First-principles data

titanium manganese silicide Ti3Mn2Si3 (P6_3/mcm), (21-30) surface
functional: DFT-r2SCAN
WF: 4.2 eV

intermetallic ScHf5Nb2Mn11 (Pm), double counting: fixed, bands: r2scan, kelvin: 600
functional: r²SCAN+DMFT at 600 K with a fixed double counting
magnetic-ion PDOS normalized to the total DOS at the poorer DMFT gap edge (0 when the gap is absent or determined by a wide band): 0.00 %

dimanganese silicate (R-3)
functional: DFT-r2SCAN
density: 3.57 g/cc
formation energy ΔEcp relative to the most competing phases: -20 meV/atom
cohesive energy Ec: 5.64 eV/atom
lab value: Mn2SiO4 (orthorhombic, Pnma): density = 4.11 g/cm³ (298 K)

radium cadmium oxide RaCdO2 (I4/mcm), (103) surface
functional: DFT-r2SCAN
surface energy: 0.6 J m⁻²

Pb5Po2S3 (R-3m)
functional: r²SCAN+rVV10
V/N: 30 Å³/atom

TiVTe2 (P63/mmc), (10-12) surface
functional: r²SCAN+rVV10
WF: 4.1 eV

FeO(OH) (Pmc21)
functional: r²SCAN+U+rVV10
total magnetic moment per atom: 0.0 μ_B/atom

manganese copper zinc phosphide MnCuZnP2 (Pm)
functional: r²SCAN+rVV10
ΔEf: -0.2 eV/atom